Simulation summary

At the PET-OMat-S (machine-learned potential) level, cubic Mg-Zr-Ir-Ni compound MgZrIrNi [F4̄3m] shows a Voigt–Reuss–Hill shear modulus of 40.18 GPa, a modulus of elasticity (Hill average) of 110.5 GPa, an elastic stiffness coefficient c11 of 168.9 GPa, an elastic stiffness coefficient c12 of 137.1 GPa, an elastic stiffness coefficient c44 of 73.35 GPa and a VRH Poisson's ratio of 0.375.